At the r2SCAN level, Cd1 Se1 Te2 Zn2 (P3m1) shows an elastic stiffness constant C13 of 30.86 GPa, an elastic stiffness constant C33 of 94.15 GPa, an elastic stiffness constant C44 of 18.25 GPa, a VRH Poisson's ratio of 0.313, a polycrystalline P-wave velocity of 3.696 km s⁻¹ and a transverse acoustic velocity vT in polycrystalline form of 1.927 km s⁻¹.